First-principles data

Q: What does HSE06 ΔSCF on r²SCAN+rVV10 geometries give for an O atom (in C7H12HfNO; bonded to H and Hf; accepting an H bond from O, donating an H bond to O) of the adsorbed product of the step O-Hf(C5H5)(NMe2)2* + H2O → O-Hf(C5H5)(NMe2)(OH)* + HNMe2 (earlier: HfCp(NMe2)3 binds at O-H and loses NMe2 as HNMe2) on low-cristobalite SiO2 (101) facet terminated by single silanols at 4.9/nm² (0.61 nm⁻² coverage) (remark: its lab check passed, but had no case like this; the product may have lower forms)?
A: The core-level O 1s binding energy (from the vacuum level of the adsorbate-free surface, calibrated to one measured line) is 537.25 eV and the core-level O 1s binding-energy shift (relative to the substrate's own line) is -0.70 eV.

Q: What does one-shot HSE06 on r²SCAN+rVV10 orbitals and geometries give for a freestanding HfO2 membrane with (001) faces and 12 cation layers, derived from the polar oIII polymorph (Pca2_1) (P_s along c, 1 × (F⁻ adsorbed on the + face, F replacing O on the − face) per cell of area 26 Å²) (remark: this method missed its lab check; the k-mesh can miss a band edge)?
A: The ionisation energy (from the bulk band edge, polarization's positive face) is 7.76 eV and the ionisation energy (from the bulk band edge, polarization's negative face) is 8.14 eV.

Task: estimate the r²SCAN+rVV10 result for the reaction GeH4(g) + Cl* → H* + GeH3Cl(g) (exchange with a surface group; the two bonds swap partners) at a surface Si atom on Cl-covered pseudomorphic Si0.75Ge0.25(001)-2×1 with the in-plane lattice of Si, film strain −1.0% (slab model with a 2.36 nm² lateral cell) (remark: not checked against measurements; one random arrangement of the alloy).
Answer: activation barrier (from the adsorbed state) 1.58 eV, transition-state energy (relative to the separated reactants) 1.47 eV, reverse barrier (from the adsorbed products) 1.25 eV and overall barrier (largest rise from any state to a later one, desorption included) 1.58 eV

Q: What does DFT-r2SCAN give for a Zn atom (bonded to 4 O; 2.97 Å from the defect) at an O vacancy (charge +2; the missing O was bonded to 2 Ga and 1 Zn; nearest metals Ga at 1.8 Å, Ga at 2.0 Å, Zn at 2.3 Å, Zn at 3.0 Å and Zn at 3.7 Å) in InGaZnO4 (amorphous, low density, 5.24 g/cm³) (remark: not checked against measurements; a learned potential made the glass; includes a lasting rearrangement of the glass; without the cell's charged background, about 0.2 eV higher per unit of positive charge; with the core hole its sign may differ)?
A: The initial-state Zn 1s binding-energy shift (relative to its element's mean in the defect-free film) is 0.44 eV and the initial-state Zn 1s binding-energy shift (relative to the same atom without the defect) is 0.26 eV.

Task: estimate the DFT-PBEsol result for boron interstitial migration in Nb (space group Im-3m) (path: the lowest for long-range travel) (remark: an unconfirmed saddle; this method missed its lab check).
Answer: lowest principal value of the saddle's elastic dipole less the ground state's orientation average (positive if it expands the crystal) -7.4 eV, middle principal value of the saddle's elastic dipole less the ground state's orientation average (positive if it expands the crystal) 4.3 eV and highest principal value of the saddle's elastic dipole less the ground state's orientation average (positive if it expands the crystal) 4.3 eV

Task: estimate the transition-state theory on rev-vdW-DF2//r²SCAN+rVV10 result for the reaction SiH3CH3(g) → SiH3* + CH3* (dissociative adsorption) at two bonded surface atoms (bare Si and bare Si) on otherwise H-passivated Si(110) surface (slab model with a 1.25 nm² lateral cell) (remark: r2SCAN+rVV10 missed its lab check on barriers).
Answer: log10 of the rate constant of crossing the barrier in s⁻¹ (from the adsorbed state, 800 °C) 6.2 and log10 of the rate constant of crossing the barrier in s⁻¹ (from the adsorbed state, 1000 °C) 7.1

Q: What does RPBE ΔSCF on r²SCAN+rVV10 geometries give for a Cl atom (bonded to 3 Ru of the surface; one of 2 alike) of reacted WCl5 (split into Cl3W (on Ru) and 2 × Cl (on Ru)) on bare Ru(0001) (coverage 0.99 per nm²) (remark: its lab check passed, but had no case like this; other products may be lower)?
A: The core-level Cl 2p3/2 binding energy (from the Fermi level, calibrated to one measured line) is 198.86 eV.

Task: estimate the rev-vdW-DF2 result for the elementary step NH2NH* + * → NH2N* + H* on Mo(111) (remark: not checked against measurements).
Answer: reaction energy (each species adsorbed separately) -0.33 eV

Task: estimate the DFT-r2SCAN result for RuAl (space group Pm-3m) ([110] compression with full transverse and shear relaxation) (remark: run without spin, though a magnetic state lies lower at the highest stress).
Answer: transverse strain (along [001], at 0.8% compressive strain) 0.3 %, transverse strain (along [001], at 2% compressive strain) 0.8 %, transverse strain (along [001], at 4% compressive strain) 1.8 %, transverse strain (along [001], at 6% compressive strain) 2.8 %, transverse strain (along [001], at 8% compressive strain) 4.0 % and transverse strain (along [001], at 10% compressive strain) 5.4 %

Q: What does CCSD(T)//ωB97X-D3(BJ) give for the gas-phase ion-pair formation e⁻ + GaCl2(OMe) → GaCl(OMe)⁺ + Cl⁻ + e⁻ (remark: not checked against measurements)?
A: The thermochemical threshold energy at 0 K is 8.48 eV.

Q: What does ωB97M-V//ωB97X-D3(BJ) give for the gas-phase dissociation ZrF4(PH3)⁺ (in loosely held pieces) → ZrF3(PH3)⁺ + F (remark: not checked against measurements)?
A: The dissociation energy at 0 K is 3.21 eV.

Task: estimate the r²SCAN+rVV10 result for the etch step (*N)2(*NH)SiF + HF(g) → (*N)2SiF2···*NH2 (HF adding across the Si-N back bond (to *NH)) on (0001)-oriented β-Si3N4 capped with F and NH at respective areal densities of 6.0 and 6.0 per nm² (simulation box with 1.50 nm² in-plane area) (remark: charges from the smooth valence density).
Answer: total Bader charge of the atoms that came from the gas (at the transition state) -0.19 e and total Bader charge of the atoms that came from the gas (with the products adsorbed) -0.33 e